DFT results

gaseous NbO(NH2), name: amidooxoniobium / ωB97X-D3(BJ) / niobium–oxygen distance 1.690 Å / niobium–nitrogen distance 1.988 Å / angle subtended at Nb by N and O 115 °
third TS of the aqueous NbO(OH)2-ONbO(OH)2 + HCl reaction (Nb-O bond-breaking pathway, cluster model of Nb2O5), 3 further explicit waters, etchant at 1 mol/L, its parts already together, a path on which the metal first binds the new group; at this point: Nb-O breaks / B3LYP-D4/C-PCM / Nb–O(leaving group) distance 3.019 Å / absolute value of the imaginary frequency 79 1/cm